* La2NiCuO6, (11-20) film, about 11 Å thick: HSE06 density of states within about 0.2 eV of the Fermi level 0.180 states/eV per atom
* SrRuGa, (101)-oriented film, slab thickness of about 8 Å, surface indexed in the ordered cell: PBEsol (remark: doubtful) density of states within about 0.2 eV of the Fermi level 0.533 states/eV per atom
* Zr3TiMo2N6 (1 0 0) in C2/m, #12, film 15.5 angstroms in thickness: PBEsol density of states within about 0.2 eV of the Fermi level 0.625 states/eV per atom
* Au5Al in P-62m, #189: HSE12s (remark: doubtful: the k-mesh, or the interpolation on it, may be too coarse) density of states within about 0.2 eV of the Fermi level 0.245 states/eV per atom